| formula | system | functional | remark | bond length d(In-C) [Å] | interatomic distance of the In-C bond (adsorbate to substrate) [Å] | interatomic distance of the In-Si bond (adsorbate to substrate) [Å] | perpendicular height above the outermost heavy atom of the adsorbate-free substrate [Å] |
|---|---|---|---|---|---|---|---|
| bare 4H-SiC(11-20) | In atom (in CH3In; bonded to C, and to C and Si of the surface) of reacted InMe3 (split into CH3In (on C and Si), CH3 (on Si) and CH3 (on C)), areal coverage of 0.93 per square nanometer | r²SCAN+rVV10 | other products may be lower | 2.15 | 2.48 | 2.59 | 1.6 |